DFT results

At the PET-OMat-S (machine-learned potential) level, Ga$_{4}$PBiSb$_{2}$ (I$\bar{4}$) shows an energy of formation of -0.13 eV per atom.
According to PBE+D3(BJ), ZrWMo$_{2}$S$_{8}$ (Pmm2) has an energy of formation of -1.03 eV per atom.
At the PET-MAD-S 1.6 (machine-learned potential) level, Sc$_{2}$B$_{3}$N$_{5}$ (C2) shows an energy of formation of -1.36 eV per atom.
According to LAK, HfTi$_{3}$C$_{3}$N (R3m) (remark: doubtful: it includes the strain energy of another functional's geometry) has an energy of formation of -1.19 eV per atom.
According to PBEsol, Hg$_{6}$Se$_{3}$TeS$_{2}$ (P2) has an energy of formation of -0.14 eV per atom.
At the PBE level, Ca$_{3}$In$_{2}$ (P4/mbm) shows an energy of formation of -0.40 eV per atom.
At the LDA level, CaAl$_{2}$ (P6/mmm) (P$\bar{3}$m1 before relaxation) (remark: doubtful: it includes the strain energy of another functional's geometry) shows an energy of formation of -0.29 eV per atom. In experiments on CaAl2 (Fd-3m), the formation enthalpy is -100 kJ/mol, or -0.346 eV/atom.
According to r2SCAN, Sn$_{2}$CGe (Cm) has an energy of formation of 0.62 eV per atom.
At the MACE-MPA-0 (machine-learned potential) level, Ca$_{2}$SnO$_{4}$ (dicalcium stannate) (Pbam) shows an energy of formation of -2.64 eV per atom.
At the PBE+D3(BJ) level, SbAlSeTe$_{2}$ (R3m) shows an energy of formation of -0.32 eV per atom.
According to r2SCAN, Ga4N (Pm-3m) (remark: doubtful: it includes the strain energy of another functional's geometry) has an energy of formation of 0.49 eV per atom.
According to MACE-MPA-0 (machine-learned potential), Y$_{2}$HfGeO$_{7}$ (Cm) has an energy of formation of -3.11 eV per atom.
At the PET-OMAD-S (machine-learned potential) level, LiBS$_{2}$ (lithium metathioborate) (R3m) shows an energy of formation of -0.57 eV per atom.
According to WC, monoclinic Zn7SeSTe5 (Cm) has an energy of formation of -0.39 eV per atom.
According to PBEsol, Pt$_{3}$CoB$_{4}$ (Pm) has an energy of formation of -0.10 eV per atom.
According to PBE, MnCrP8 (C2) (remark: doubtful: it includes the strain energy of another functional's geometry) has an energy of formation of -0.31 eV per atom.
According to SevenNet-0 (machine-learned potential), HfVW (Imma) has an energy of formation of -0.18 eV per atom.
At the PW91 level, LiCu$_{3}$In$_{2}$ (P6$_{3}$/mmc) (remark: doubtful: it includes the strain energy of another functional's geometry) shows an energy of formation of 0.05 eV per atom.
According to PBE, Ge$_{3}$C (P3m1) has an energy of formation of 0.57 eV per atom.
At the PBE level, MgTiO3 (Pm-3m) shows an energy of formation of -2.52 eV per atom. Experimentally, MgTiO3 (R-3) has a formation enthalpy of -1571.1 kJ/mol, or -3.2567 eV/atom (298 K).
At the PBEsol level, Al$_{4}$PAs$_{2}$Sb (Amm2) shows an energy of formation of -0.35 eV per atom.
At the PBE level, ErVB$_{4}$ (Pbam) shows an energy of formation of -0.73 eV per atom.
According to PBE+D3(BJ), CuSe (cupric selenide) (P6$_{3}$/mmc) (NiAs-type before relaxation) has an energy of formation of -0.06 eV per atom. Measurements on CuSe (α, P63/mmc) find a formation enthalpy of -39.5 kJ/mol (298.15 K, direct synthesis calorimetry).
At the LDA level, TiV (P$\bar{6}$m2) (remark: doubtful: it includes the strain energy of another functional's geometry) shows an energy of formation of 0.25 eV per atom.
According to LDA, Mg$_{2}$HgZnO$_{4}$ (Amm2) (remark: doubtful: it includes the strain energy of another functional's geometry) has an energy of formation of -1.89 eV per atom.
At the PBE level, NbTi$_{2}$O$_{6}$ (C222) (remark: doubtful: it includes the strain energy of another functional's geometry) shows an energy of formation of -2.79 eV per atom.
At the TPSS level, GeBi$_{2}$SeTe$_{3}$ (Imm2) (remark: doubtful: it includes the strain energy of another functional's geometry) shows an energy of formation of -0.14 eV per atom.
At the PBE level, TiTaCo6 (P4/mmm) shows an energy of formation of -0.22 eV per atom.
According to r²SCAN+D3(BJ), ZnPbCl6 (R-3) (remark: doubtful: it includes the strain energy of another functional's geometry) has an energy of formation of -1.01 eV per atom.
At the PBE+D3(BJ) level, GaAl2BN4 (Aem2) (remark: doubtful: it includes the strain energy of another functional's geometry) shows an energy of formation of -0.98 eV per atom.
According to PBEsol, KSbF6 (P42/mcm) has an energy of formation of -2.59 eV per atom.
At the PBE level, α-titanium(II) oxide shows an energy of formation of -2.57 eV per atom. Experiment gives it a formation enthalpy of -542.7 kJ/mol (monoclinic, 298 K).